DFT results

Task: estimate the r2SCAN result for AgAu2PdSn16 (space group #3).
Answer: mass density 8.245 g/cc, average nearest-neighbour interatomic distance 2.854 angstrom, unit-cell parameter a 6.567 angstrom, cell parameter along the b axis 13.11 angstrom, c-axis length 6.721 angstrom and lattice parameter β (conventional cell) 119.2 deg

Task: estimate the r2SCAN+D3(BJ) result for SSe11Sn6 (space group #8).
Answer: mass density 5.727 g/cc, average nearest-neighbour interatomic distance 2.691 angstrom, unit-cell parameter a 37.21 angstrom, cell parameter along the b axis 3.815 angstrom, c-axis length 6.600 angstrom and lattice parameter β (conventional cell) 93.41 deg

Q: What does PBEsol give for AsBa2PZn (space group #11)?
A: The mass density is 4.889 g/cc, the average nearest-neighbour interatomic distance is 2.634 angstrom, the unit-cell parameter a is 7.554 angstrom, the cell parameter along the b axis is 4.352 angstrom, the c-axis length is 9.596 angstrom and the lattice parameter β (conventional cell) is 106.2 deg.

Task: estimate the r2SCAN result for ordered PbSi0.5Ge3.5 (space group #44).
Answer: mass density 6.136 g/cc, average nearest-neighbour interatomic distance 2.489 angstrom, unit-cell parameter a 4.150 angstrom, cell parameter along the b axis 20.99 angstrom, c-axis length 5.909 angstrom and average distance between Si and its 4 nearest neighbours 2.447 angstrom

Q: What does r2SCAN give for Ag12Al5Ga (space group P-62m)?
A: The mass density is 8.386 g/cc, the average nearest-neighbour interatomic distance is 2.754 angstrom, the unit-cell parameter a is 7.731 angstrom, the c-axis length is 5.734 angstrom, the average distance between Al and its 11 nearest neighbours is 2.805 angstrom and the average distance between Ga and its 11 nearest neighbours is 2.794 angstrom.

Q: What does r2SCAN give for Mo4Os4Ta3V5 (space group #215)?
A: The mass density is 13.58 g/cc, the average nearest-neighbour interatomic distance is 2.661 angstrom, the unit-cell parameter a is 6.192 angstrom, the average distance between Ta and its 8 nearest neighbours is 2.693 angstrom and the average distance between V and its 8 nearest neighbours is 2.675 angstrom.

Q: What does r2SCAN give for Ga2TiZr2 (space group #127)?
A: The mass density is 6.467 g/cc, the average nearest-neighbour interatomic distance is 2.655 angstrom, the unit-cell parameter a is 7.062 angstrom, the c-axis length is 3.808 angstrom and the average distance between Ti and its 4 nearest neighbours is 2.791 angstrom.

Q: What does PBEsol give for Cd2HgTe6Zn3 (space group #157)?
A: The mass density is 6.182 g/cc, the average nearest-neighbour interatomic distance is 2.680 angstrom, the unit-cell parameter a is 7.663 angstrom, the c-axis length is 7.327 angstrom, the average distance between Cd and its 4 nearest neighbours is 2.780 angstrom and the average distance between Hg and its 4 nearest neighbours is 2.790 angstrom.